DFT results

According to optB88-vdW//rev-vdW-DF2, adsorbed CH₃OH on Me-amd-precovered (2.5 nm⁻²) Ir(111) (1.61 nm² cell, Me-amd: N,N'-dimethylacetamidinate) (remark: the same calculation in rev-vdW-DF2 missed its lab check on clean surfaces; the clean surface's cell may differ in width; it binds differently on the clean surface) has a change in adsorption energy from the clean surface (positive if weaker) of -0.08 eV. According to rev-vdW-DF2, CH₂CH₂OH adsorbate on Ru(0001) predosed with 1.3 dmbd per square nanometre (1.59 nm² cell, dmbd: 2,3-dimethylbutadiene) (remark: this method missed its lab check on clean surfaces; the clean surface's cell may differ in width) has a change in adsorption energy from the clean surface (positive if weaker) of 0.22 eV.